## α-cristobalite SiO2(101) surface with 4.9 single silanol groups per nm², surface Si atom (bonded to 3 O, and to O of the adsorbate; 1.8 Å below the adsorbate-free surface's top heavy atom) beside reacted HCHO (turned into CH3O2 (with OH from the slab, on Si)), coverage 0.61 per nm²
r2SCAN+rVV10 results
remark: other products may be lower
shortest Si–O bond: 1.61 angstrom
max. Si-O bond distance: 1.62 angstrom
interatomic distance of the Si-O bond (substrate to adsorbate): 1.61 angstrom